CoPtNi2N in P4/mmm by vdW-DF-cx (remark: not the ground state) -> theoretical band gap 0.00 eV
PdTa2 in No. 129, +2.25% shear deformation between [001] and [100] by HSEsol+SOC -> theoretical band gap 0.00 eV
zinc-blende ZnSe in F-43m, -3% uniaxial strain along [111] by DSH -> theoretical band gap 2.74 eV; vs measured: unstrained ZnSe (F-43m): band gap 2.8 eV (bulk)
CaMg3 in No. 194 by vdW-DF-cx -> theoretical band gap 0.00 eV
TiZr2HfO8 in No. 121, ε_biax = +2% in the (001) plane, all other strains zero by HSE06 hybrid DFT -> theoretical band gap 5.14 eV
Y2GaBP4 in No. 6, constrained to the GaIn2BP4 lattice by GW (G0W0@HSE06) -> theoretical band gap 0.67 eV
NbV3 in No. 123, constrained to the V3W lattice by HISS+SOC -> theoretical band gap 0.00 eV
InSbO3 in R3m, at 3 GPa by MS-B86bl -> theoretical band gap 3.12 eV
Ru2Nb2CN in No. 44 by optB88-vdW -> theoretical band gap 0.00 eV
Sn2Pb2MgTe5 in No. 44 by HSE06 hybrid DFT -> theoretical band gap 0.56 eV
Zn2Ni2LaMg in No. 164 by HSE06 hybrid DFT -> theoretical band gap 0.00 eV
Cd5Hg2S6Se in Imm2, +1% uniaxial strain along [100] by r2SCAN-L -> theoretical band gap 0.55 eV
In5N3P2 in No. 166 by AM05 -> theoretical band gap 0.00 eV
Pb3Lu6O2 in No. 139 by HSE06 hybrid DFT -> theoretical band gap 0.00 eV
Pd2Mo in No. 71 by WC -> theoretical band gap 0.00 eV
SnLi2MgTe4 in No. 82 by HISS+SOC -> theoretical band gap 2.06 eV
Rh6Sc2B in No. 225, constrained to the Ti2Rh6B lattice by DFT (PBEsol) -> theoretical band gap 0.00 eV
MgCsAs in No. 12 by HSE06 hybrid DFT -> theoretical band gap 1.22 eV
Al2Ga3P3As2 in No. 44, constrained to the In3Al2P3As2 lattice by MS2 -> theoretical band gap 1.12 eV
Bi2In2S3O3 in P1 by MN15-L -> theoretical band gap 1.72 eV
CuNiH3 in Pm-3m by HSE06 hybrid DFT -> theoretical band gap 0.00 eV
La2OTe2 in No. 72 by DFT (PBEsol) (remark: doubtful: the gap is so narrow that the bands may be crossed or inverted) -> theoretical band gap 0.11 eV
AlSb3Nb4O16 in No. 1 by r2SCAN50+SOC (remark: doubtful: the cell isn't fully relaxed) -> theoretical band gap 6.00 eV
TiSnPtSe6 in P3m1 by r2SCAN meta-GGA -> theoretical band gap 0.00 eV